[DFT-PBE] Cd5HgSe3Te3 (space group Cm): computed E_gap = 0.0 eV
[DFT-r2SCAN] CdZnSe2 (space group P3m1), (11-20) slab, 8.2 Å thick film: CBM depth below vacuum = 3.9 eV
[vdW-DF2] WTiS2Te2 (space group P-6m2), neutral Ti on the Te site (Ti_{Te}), 24-atom host supercell: density of states within about 0.4 eV of the Fermi energy = 0.537 states/eV per atom, spin polarization ratio near the Fermi energy = -0.30 %, max. atomic spin moment ms = 0.642 Bohr magnetons
[HSE06@PBE] MoSSe (space group Pnma), sheet, 3 layers thick: ionization potential = 5.3 eV
[DFT (LDA)] Nb2Sn2S5ClSe2 (space group Cm), long dopant–dopant distance: density of states within about 0.4 eV of the Fermi energy = 0.414 states/eV per atom
[DFT (LDA)] HfSiC2 (space group R3m), (11-20) slab, 6.6 Å thick film: CBM depth below vacuum = 3.1 eV
[WC] HfVO4 (space group P-421m), (100) slab, 9.3 Å thick film: net spin moment = 0.2 μ_B/atom
[r2SCAN+D3(BJ)] SnGeSe4 (space group P2/m) (remark: doubtful: it includes the strain energy of another functional's geometry): enthalpy of formation = -0.3 eV per atom
[WC] Ga6P5N (space group P31m): mh* (harmonic average over directions) = 0.228 m_e
[DFT-PBEsol] CuAlW2O8 (space group C2/c): mean nearest-neighbour (NN) distance of aluminum for a coordination number of 6 = 1.912 angstrom
[DFT-PBEsol] ZnTi4As4Se (space group I4/mmm), (001) slab, 10.1 Å thick film: mean distance to the closest neighbouring atom = 2.459 angstrom, extent of the slab's atomic coordinates along the surface normal = 8.746 angstrom, minimum atomic pair distance r_min = 2.414 angstrom
[DFT (LDA)] SiSn (space group Imm2), (100) slab, H-terminated 4.2 Å slab: ionization potential = 5.0 eV